Simulation summary

aqueous [Ru(C4H3O4)(OH)(H2O)4]⁺ ion, octahedral, doublet, ligand bound by 1 carboxyl O, protonated at carboxyl O; ligand, in any protonation state: maleate | ωB97M-V/SMD//B3LYP-D4 with no outer waters | ligand carboxyl O–Ru Wiberg bond order: 0.44 | ruthenium–hydroxo Wiberg bond order (WBO): 0.77 | lowest Ru–OH2 Wiberg bond index: 0.27 | largest Ru–water Wiberg bond order: 0.34
aqueous [Ru(C2H4NO2)(OH)(H2O)3]⁺ ion, octahedral, doublet, ligand bound by 1 amine N and 1 carboxyl O; ligand, in any protonation state: glycinate | ωB97M-V/SMD//B3LYP-D4 with no outer waters | ligand carboxyl O–Ru Wiberg bond order: 0.48 | WBI(Ru–N_amine): 0.47 | ruthenium–hydroxo Wiberg bond order (WBO): 0.74 | lowest Ru–OH2 Wiberg bond index: 0.25 | largest Ru–water Wiberg bond order: 0.30